First-principles data

At the GGA-PBE level, B₆Nb₃U in Amm2 shows an E_form of -0.67 eV/atom.
At the HSE06 level, cubic cesium silver bismuth chloride shows an E_form of -1.45 eV/atom.
According to r2SCAN+rVV10, NaSe₄YZn₂ in R3̄m has an E_form of -1.34 eV/atom.
According to r²SCAN, CoLiN in Pnma has an E_form of -0.13 eV/atom.
At the r2SCAN+U level, LiCuFeF6 in P42nm shows an E_form of -2.49 eV/atom.
According to r²SCAN, B₂CoHNb₂ in P4/mbm (no spin) has an E_form of -0.52 eV/atom.
According to r²SCAN, LiMnAs in F-43m has an E_form of -0.66 eV/atom.
According to r2SCAN+rVV10, KRe3O2N4 in Amm2 has an E_form of -0.76 eV/atom.
At the GGA-PBE level, Bi₂SnZr₅ in C2/c shows an E_form of -0.42 eV/atom.
According to r2SCAN+U, Mn₂O₅V in C2/c has an E_form of -2.20 eV/atom.
According to r²SCAN, beta-Sn₅Ti₆ has an E_form of -0.40 eV/atom.
At the r2SCAN+U level, Lu₂MnNiO₆ in R3 shows an E_form of -2.77 eV/atom.